First-principles data

Crystal  Space group  Case  Method  Result
Si2GeSn  P3m1  -2% equibiaxial strain in (0001)  DFT (PBE)  energy relative to the unstrained cell 9.999 meV/atom; mean in-plane stress, positive in tension -3.229 GPa
TiGeSi  F222  under uniaxial strain of -3% in the [001] direction  PET-OMat-S (machine-learned potential)  energy relative to the unstrained cell 13.75 meV/atom; uniaxial stress, positive in tension -10.07 GPa
ScNbC2  R-3m  +1% biaxial strain in the (0001) plane, other dimensions held  SevenNet-0 (machine-learned potential)  energy relative to the unstrained cell 3.922 meV/atom; mean in-plane stress, positive in tension 5.023 GPa
lithia (Li2O)  Fm-3m  +1.6% equibiaxial strain in (111)  MACE-MPA-0+D3(BJ) (machine-learned potential)  energy relative to the unstrained cell 2.199 meV/atom; mean in-plane stress, positive in tension 2.704 GPa
lead(II) selenide (PbSe)  Cmcm  under uniaxial strain of +2.4% in the [100] direction  rev-vdW-DF2  energy relative to the unstrained cell 2.466 meV/atom; uniaxial stress, positive in tension 1.167 GPa
Ga5AlP6  P3m1  +1% biaxial strain in the (0001) plane, other dimensions held  DFT (PBE)  energy relative to the unstrained cell 2.539 meV/atom; mean in-plane stress, positive in tension 1.898 GPa
Al2PSb  R3m  +1% equibiaxial strain in (0001)  MACE-MPA-0 (machine-learned potential)  energy relative to the unstrained cell 1.997 meV/atom; mean in-plane stress, positive in tension 1.282 GPa
WNbS3Se  -  sheet, -1.5% uniaxial strain in its plane, at right angles to a shortest lattice vector  PET-OMat-S (machine-learned potential)  energy relative to the unstrained cell 2.130 meV/atom; uniaxial stress, positive in tension -1.436 N/m
TaNb7C8  P2/m  (001) biaxial strain, ε_∥ = +2%, ε_⊥ = 0  PET-OMat-S (machine-learned potential)  energy relative to the unstrained cell 17.61 meV/atom; mean in-plane stress, positive in tension 12.00 GPa
γ-Zn3P2O8  P21/c  +4.5% shear strain between [001] and [010]  DFT (PBEsol)  energy relative to the unstrained cell 2.448 meV/atom; shear stress 1.441 GPa
Ga6NP5  C222  +2.4% equibiaxial strain in (001)  GFN1-xTB (tight binding)  energy relative to the unstrained cell 7.810 meV/atom; mean in-plane stress, positive in tension 2.439 GPa
Ga3AlO6  Cm  (010) biaxial strain, ε_∥ = -2.25%, ε_⊥ = 0  DFT (PBEsol)  energy relative to the unstrained cell 14.95 meV/atom; mean in-plane stress, positive in tension -10.27 GPa